Simulation summary

Crystal & Theory & Result \\
\hline
BeTe(110) [F$\bar{4}$3m] on KTaO$_{3}$(110) [Pm$\bar{3}$m] & r2SCAN+rVV10 & work of separation 1.30 J/m²; shortest distance across 1.58 Å; interface dipole 1.55 eV \\
Mo$_{2}$C(101) [Pbcn] on Pt$_{2}$Si$_{3}$(0001) [P6$_{3}$/mmc] & r2SCAN+rVV10 & work of separation 3.95 J/m²; shortest distance across 2.40 Å; contact potential -0.321 eV \\
CuAlO$_{2}$(10$\bar{1}$0) [P6$_{3}$/mmc] on Si$_{3}$Ge(110) [P$\bar{4}$m2] [diamond structure (100)], lattice match 2 & r2SCAN+rVV10 & work of separation 0.690 J/m²; shortest distance across 1.69 Å; interface dipole 0.127 eV \\
La$_{4}$Ti$_{3}$O$_{12}$(10$\bar{1}$4) [R$\bar{3}$] on BaMoO$_{4}$(001) [I4$_{1}$/a] & r2SCAN+rVV10 & work of separation 0.958 J/m²; shortest distance across 2.41 Å; interface dipole -0.250 eV \\